{"compound": "Ag3TaTe4", "space_group": "P-43m", "method": "r²SCAN+rVV10", "frequency of the lowest Γ-point optical mode [cm-1]": 34, "maximum vibrational wavenumber [cm-1]": 201}
{"compound": "LuOCl", "space_group": "P4/nmm", "method": "r²SCAN+D4", "frequency of the lowest Γ-point optical mode [cm-1]": 88, "top of the phonon spectrum at Γ with the LO–TO correction applied [cm-1]": 589, "smallest eigenvalue of the total (electronic + ionic) static dielectric tensor": 10.79}
{"compound": "reedmergnerite (NaSi3BO8)", "method": "r²SCAN+rVV10", "frequency of the lowest Γ-point optical mode [cm-1]": 86, "top of the phonon spectrum at Γ with the LO–TO correction applied [cm-1]": 1257}
{"compound": "PbGa2SiS6", "space_group": "P1", "method": "r²SCAN+rVV10", "frequency of the lowest Γ-point optical mode [cm-1]": 52, "top of the phonon spectrum at Γ with the LO–TO correction applied [cm-1]": 581, "average polar-mode frequency ⟨ω⟩ [cm-1]": 66}
{"compound": "RbTaOCl4", "space_group": "Pmn21", "method": "r²SCAN+rVV10", "frequency of the lowest Γ-point optical mode [cm-1]": 33, "top of the phonon spectrum at Γ with the LO–TO correction applied [cm-1]": 782, "average polar-mode frequency ⟨ω⟩ [cm-1]": 157}
{"compound": "SnBrF", "space_group": "#39", "method": "r²SCAN+rVV10", "frequency of the lowest Γ-point optical mode [cm-1]": 50, "top of the phonon spectrum at Γ with the LO–TO correction applied [cm-1]": 397, "smallest eigenvalue of the total (electronic + ionic) static dielectric tensor": 13.16}
{"compound": "CuCsO", "space_group": "#63", "method": "r²SCAN+rVV10", "frequency of the lowest Γ-point optical mode [cm-1]": 44, "top of the phonon spectrum at Γ with the LO–TO correction applied [cm-1]": 657, "ω_min of the polar optical modes [cm-1]": 44, "zero-frequency birefringence": 1.44}
{"compound": "CdAlSiAs3", "space_group": "C2221", "method": "r²SCAN+rVV10", "frequency of the lowest Γ-point optical mode [cm-1]": 49, "top of the phonon spectrum at Γ with the LO–TO correction applied [cm-1]": 419}
{"compound": "demicheleite-(I) (bismuth sulfide iodide)", "method": "r²SCAN+rVV10", "frequency of the lowest Γ-point optical mode [cm-1]": 27, "top of the phonon spectrum at Γ with the LO–TO correction applied [cm-1]": 300, "average polar-mode frequency ⟨ω⟩ [cm-1]": 49}
{"compound": "CuLaS2", "space_group": "#14", "method": "r²SCAN+rVV10", "frequency of the lowest Γ-point optical mode [cm-1]": 55, "top of the phonon spectrum at Γ with the LO–TO correction applied [cm-1]": 317}
{"compound": "BiSbO3", "space_group": "F-43m", "method": "r²SCAN+rVV10", "frequency of the lowest Γ-point optical mode [cm-1]": 43, "top of the phonon spectrum at Γ with the LO–TO correction applied [cm-1]": 750}
{"compound": "grumiplucite (HgBi2S4)", "space_group": "#12", "method": "r²SCAN+rVV10", "frequency of the lowest Γ-point optical mode [cm-1]": 17, "top of the phonon spectrum at Γ with the LO–TO correction applied [cm-1]": 353}
{"compound": "AlNaGeO4", "space_group": "#173", "method": "r²SCAN+rVV10", "frequency of the lowest Γ-point optical mode [cm-1]": -56, "top of the phonon spectrum at Γ with the LO–TO correction applied [cm-1]": 1024}
{"compound": "BaZr(PO4)2", "space_group": "P-3m1", "method": "r²SCAN+rVV10", "frequency of the lowest Γ-point optical mode [cm-1]": -72, "top of the phonon spectrum at Γ with the LO–TO correction applied [cm-1]": 1213}
{"compound": "TlAgSe", "space_group": "Cmce", "method": "r²SCAN+rVV10", "frequency of the lowest Γ-point optical mode [cm-1]": -6, "maximum vibrational wavenumber [cm-1]": 149}
{"compound": "ThCdSe3", "space_group": "#63", "method": "r²SCAN+rVV10", "frequency of the lowest Γ-point optical mode [cm-1]": 25, "maximum vibrational wavenumber [cm-1]": 241}